Within optB88-vdW, a substitutional Lu impurity (Lu_V) in bcc vanadium (1 of 32 replaced) is found to have a density of states N(E) averaged over approximately E_F ± 0.4 eV of 1.606 states/eV per atom. Within r²SCAN, a neutral Ni-on-Rh antisite (site 2 of 3) in Rh3NiAl6 (P3m1) (30-atom cell) is found to have a density of states N(E) averaged over approximately E_F ± 0.4 eV of 0.435 states/eV per atom.